DFT results

- NbTaY$_3$La$_3$O$_{14}$ (space group P1, no. 1), +1.6% biaxial strain in the (001) plane: SevenNet-0 (machine-learned potential) volume 15 Å³ per atom
- cubic CaVO3 (space group Pm-3m), at 9 GPa: PBE+U (remark: doubtful) largest spin moment on one atom 1.085 μB
- Al$_2$CoFe (space group Pmc2$_1$, no. 26): SevenNet-0 (machine-learned potential) volume 12 Å³ per atom
- CoAlRuTa (space group Pmmm, no. 47): r²SCAN density of states within about 0.2 eV of the Fermi level 0.376 states/eV per atom, mean Fermi velocity 4.098 10⁵ m/s, spin polarisation near the Fermi level 89.26 %, largest spin moment on one atom 1.173 μB
- Ru$_2$Fe$_2$Co$_2$O$_9$ (space group P-3c1, no. 165): PBE+U largest spin moment on one atom 4.220 μB
- AlInSb$_2$ (space group R3m, no. 160): r²SCAN+rVV10 calculated band gap 0.9 eV
- Sn$_5$Ge$_{11}$ (space group Pmm2, no. 25), +1.5% biaxial strain in the (010) plane, other dimensions held: PBEsol mean distance to the nearest neighbour 2.539 Å, shortest distance from Sn to its first shell of neighbours 2.653 Å, longest distance from Sn to its first shell of neighbours 2.684 Å
- SnGe$_3$Si$_2$N$_8$ (space group Pm, no. 6): HSE06@PBE calculated smallest direct gap 3.669 eV